Simulation summary

We ran HSE06 on Au on C's site in C in Fd-3m and found that its trap depth E$_{c}$ − E$_{t}$ (2-/-) is 0.66 eV. We ran r2SCAN with HSE06 band edges on Li$_{\mathrm{i}}$ in orthorhombic trizirconium tetranitride and found that its trap depth E$_{c}$ − E$_{t}$ (0/+) is 0.01 eV. When N$_{\mathrm{C}}$ in 3C-carborundum in F$\bar{4}$3m is calculated with HSE06 (remark: further charges may be stable), the trap depth E$_{c}$ − E$_{t}$ (0/+) is 0.04 eV. Experiment gives SiC (3C, F-43m) a defect level below the conduction band of 50 meV (for N, donor, shallowest site). When Al on Zn's site in BaZnO2 in P3121 is calculated with r2SCAN with HSE06 band edges, the trap depth E$_{c}$ − E$_{t}$ (0/+) is 0.03 eV. We ran DD-RSH-CAM on Cr$_{\mathrm{Cu}}$ in La$_{3}$CuSiSe$_{7}$ in P6$_{3}$ and found that its trap depth E$_{c}$ − E$_{t}$ (+/2+) is 1.78 eV and its trap depth E$_{c}$ − E$_{t}$ (0/+) is 0.59 eV. We ran r2SCAN with HSE06 band edges on F$_{\mathrm{O}}$ in hafnium titanate in P$\bar{1}$ (site 2i at 0.22 0.08 0.88) and found that its trap depth E$_{c}$ − E$_{t}$ (0/+) is 1.01 eV. We ran HSE06 on Mg$_{\mathrm{i}}$ in cassiterite (stannic oxide) (remark: further charges may be stable) and found that its trap depth E$_{c}$ − E$_{t}$ (+/2+) is 0.10 eV and its trap depth E$_{c}$ − E$_{t}$ (0/+) is 0.03 eV. We ran r2SCAN with HSE06 band edges on Zr$_{\mathrm{i}}$ in monoclinic zirconium oxide in P2$_{1}$/c (remark: further charges may be stable) and found that its trap depth E$_{c}$ − E$_{t}$ (0/+) is 0.89 eV.